Computed values

When TiGa23Al8Sb32 [Cmm2] is calculated with r2SCAN+rVV10 (remark: the magnetic order is undecided), the net magnetic moment μ is 0.0 μ_B/atom.
We ran PBEsol on TiSiS [P4/nmm] and found that its average volume per atom is 14 Å³ per atom.
We ran r2SCAN on Gd4V3O4Se5 [R-3m] and found that its calculated density is 7.00 g/cm^3, its energy above the convex hull of competing phases is 27 meV atom⁻¹ and its cohesive energy per atom is 5.83 eV atom⁻¹.
We ran r2SCAN+rVV10 on the Bi16O7SF32(1-11) surface [P1] and found that its specific surface energy is 0.5 J/m2.
When Ho3CuSiSe7 [P63] is calculated with HSE06 (remark: 4f levels left out), the calculated band-gap energy is 2.5 eV.
When ZrTiTe4 [P2/m] is calculated with r2SCAN+rVV10, the net magnetic moment μ is 0.0 μ_B/atom.
We ran r2SCAN+rVV10 on the (103) surface of BaAc2GeSe2 [Pmmn] and found that its specific surface energy is 0.6 J/m2.
When the (110) face of pyrolusite (MnO2) (on: anion) is calculated with r2SCAN+U, the ΔE_H* (anion site) is -2.50 eV.
When Cu2ThSe3 [Cmcm] is calculated with HSE06, the calculated band-gap energy is 0.9 eV.
We ran rev-vdW-DF2 on Pb6Zr5Se16 [C2/m] and found that its calculated density is 6.68 g/cm^3, its energy above the convex hull of competing phases is 34 meV atom⁻¹ and its electronic density of states at the Fermi level N(EF) is 0.23 per eV per atom.
We ran r2SCAN on Mn2Ni2Sn3 [Pnma] and found that its highest magnetic moment on any atom is 3.54 μB, its saturation magnetization is 0.00 T, its abs(P(EF)) is 0.00 % and its min(E_non-FM) − EFM is -25 meV per magnetic atom.
We ran HSE06 on Cu3Ta7O19 [P6_3/m] and found that its calculated minimum direct band gap is 2.69 eV, its calculated density is 8.62 g/cm^3 and its energy above the convex hull of competing phases is 15 meV atom⁻¹.
We ran r2SCAN on LuCuO2 [R-3m] and found that its dE_g/dT near 300 K (fixed lattice, r2SCAN phonons) is -0.797 meV/K.
When Ti2V2AlC3 [P6_3/mmc] is calculated with r2SCAN, the calculated density is 4.89 g/cm^3, the cohesive energy per atom is 6.44 eV atom⁻¹ and the electronic density of states at the Fermi level N(EF) is 0.318 per eV per atom.
When Ta3C [R-3m] is calculated with r2SCAN, the net magnetic moment μ is 0.0 μ_B/atom.
We ran the study of a defect (r2SCAN+rVV10, against HSE06's band edges) on the point defect H_i in CuMgBeInTe4 [I-4] and found that its formation energy of the defect with the Fermi level at mid-gap, under growth conditions that favour it is 1.71 eV.